DFT results

The point defect P$_{O}$ (6-fold site) in TiNaCsO$_3$ (space group Cmcm, No. 63) (site fraction 1/18) was studied in HSE06 hybrid DFT, where its theoretical widest gap near the Fermi level equals 1.611 eV, its theoretical gap between filled and empty levels equals 1.611 eV, its net spin moment of the cell equals 1 μB and its largest spin moment on one atom equals 0.491 μB.
Within GGA-PBEsol, the point defect Ga$_{Al}$ in AlFe$_2$W (space group P4/mmm, No. 123) (site fraction 1/8) (remark: doubtful: the cells may be in different spin or electronic states, so their differences needn't come from the stated change) is found to have a lattice constant a of 2.901 Å, a lattice constant c of 5.799 Å, a mean distance from the doped site to its 8 nearest neighbours of 2.504 Å and a change in volume per atom of 0.915 %.
Within GGA-PBEsol, the point defect Ga$_{Ag}^{0}$ in Al$_6$Ga$_3$Ag$_2$ (space group R-3m, No. 166) (relative to the pure elements, supercell of 44 atoms) is found to have a formation energy of 0.30 eV.
The point defect Ru$_{Co}$ in CoFeMn$_6$ (space group P4/mmm, No. 123) (site fraction 1/4) was studied in MACE-MPA-0 (machine-learned potential), where its substitution energy equals 0.35 eV.
Within GGA-PBEsol, the point defect As$_{Se}$ (next to 1 Hf and 2 Ti) in a sheet of VTi$_2$Hf$_2$Se$_{10}$ (10% As doping) is found to have a lattice constant a of 3.507 Å, a lattice constant b of 30.18 Å, a height between the outermost atoms of 3.469 Å, a mean distance from the doped site to its 3 nearest neighbours of 2.628 Å and a change in area per atom of -1.774 %.
Within r2SCAN meta-GGA, PbSn$_3$Ba$_2$Te$_6$ (space group Cm, No. 8) is found to have an electron effective mass of 0.21 m_e.
Within HSE06 hybrid DFT, the point defect Ca$_{K}$ in CdAuKSe$_2$ (space group P-1, No. 2) (site fraction 1/6) is found to have a theoretical widest gap near the Fermi level of 1.879 eV and a theoretical gap between filled and empty levels of 0.000 eV.
Within PET-OMAD-S (machine-learned potential), Ca$_6$Li$_2$NaN$_3$Se$_3$ (space group C2/m, No. 12) is found to have a volume of 18.6 Å³/atom.
Within HSE06 hybrid DFT, the (110) face of RhNb$_4$Ta$_3$ (space group P4/mmm, No. 123) (11.5 Å slab) is found to have a theoretical band gap of 0.00 eV.
Within PET-OMat-S (machine-learned potential), the point defect Os$_{Fe}$ (next to 3 Fe and 5 Si) in Fe$_{11}$Si$_5$ (space group Pm-3m, No. 221) (site fraction 1/22) is found to have a substitution energy of 0.61 eV.
Sn$_2$Mo$_2$Se$_5$S$_3$ (space group Pm, No. 6) was studied in HSE06 hybrid DFT (remark: doubtful: it includes the strain energy of another functional's geometry), where its energy of mixing from MoSnS4 and MoSnSe4 in the Pmmn structure equals -7.254 meV/atom.
A neutral Cu-on-Mg antisite in MgLa2Cu3Zn4 (space group P-4m2) (40-atom cell) was studied in HSE06 hybrid DFT, where its density of states within about 0.4 eV of the Fermi level equals 0.603 states/eV per atom.
Within HSE06 hybrid DFT, a neutral Al vacancy (site 2 of 3) in Ni6GaAl5 (space group Cmmm) (36-atom cell) is found to have a density of states within about 0.4 eV of the Fermi level of 0.346 states/eV per atom.
Within rVV10, Ta$_4$Se$_3$S$_5$ (space group Cm, No. 8) is found to have a volume of 21.3 Å³/atom.
La substituting for Ra in Ra2VNbO6 (space group I4/mmm) (1 in 6) was studied in HISS (remark: not the ground state), where its net spin moment of the cell equals 6.95 μB and its largest spin moment on one atom equals 1.894 μB.
Within r2SCAN meta-GGA, the (110) surface of BaPt2As (space group I-42d) (7.3 Å film) is found to have a surface energy of 0.88 J/m2.